Calculated properties

With r2SCAN+rVV10, we obtain for the (110) surface of orthorhombic Ga3As2Sb (Cmc21) (12.1-Å-thick slab) a specific surface energy of 0.67 J m⁻². Calculations on the (100) surface of tetragonal ScAlGe (P4/nmm) (3.9-Å-thick slab) with PBEsol yield a specific surface energy of 1.35 J m⁻². Calculations on the (0001) surface of rhombohedral Ti2Pt3Zn2 (R-3m) (6.6-Å-thick slab) with r²SCAN yield a specific surface energy of 1.03 J m⁻². Calculations on the (0001) surface of rhombohedral MgCoO3 (R-3) (13.5-Å-thick slab) with PBEsol yield a specific surface energy of 0.91 J m⁻².